compound; space group; method; density of electronic states at ε_F [per eV per atom]
Ba3BiAs; Cmmm; r²SCAN+rVV10; 0.014
Rb2Cu2MnTe4; C2/m; r²SCAN+rVV10; 0.32
La8Ag; I4/mmm; r2SCAN; 1.37
Y4Ir7Ga6; Im-3m; r2SCAN; 0.47
Sr2Ta5O9; P4/mmm; r2SCAN; 0.13
Cu5Sn2Te7; C2; r²SCAN+rVV10; 0.28
RhPdCu; P4/nmm; r2SCAN; 1.06
UPH; P-6m2; r2SCAN; 0.060
GdAgSi; P-62m; r2SCAN; 0.10
Zr4Os2N; Fd-3m; r2SCAN; 0.33
La5Y6Sc; C2/m; r2SCAN; 1.00
Ca8Pt2Sb; C2/m; r2SCAN; 0.51
Ag6Ga; R-3m; r2SCAN; 0.27
ScNbPt6; P4/mmm; r2SCAN; 0.16
Na2In2As3; C2/m; r²SCAN+rVV10; 0.13
TiPd6Sb; P4/mmm; r2SCAN; 0.48
Pd3Te; Fm-3m; r2SCAN; 0.42
Ti3Nb3GeSi2; P-62m; r2SCAN; 0.61
Ca3Ni6As5; Pmmn; r2SCAN; 0.65
La2TiIr3P4; P-4m2; r2SCAN; 0.25
FeVSe2; P-4m2; r²SCAN+rVV10; 0.41
ZrZn22; Fd-3m; r2SCAN; 0.15
NiRuP6; C2/m; r2SCAN; 0.069
EuBi2; Cmcm; r²SCAN+rVV10; 0.48
NbMnB4; Pbam; r2SCAN; 0.31
Tl2Co3ScF12; C2/m; r²SCAN+U; 0.47
Ag2AuZn2; Immm; r2SCAN; 0.25
Ti4ZnGeN2; P-6m2; r2SCAN; 0.50
Sc4Ir2Zn; R-3m; r2SCAN; 0.67
MnHf3Se6; R-3; r2SCAN; 0.30
Ti3ZnAl2; Cmmm; r2SCAN; 0.32
Ti5Ta2Nb4; C2/m; r2SCAN; 1.45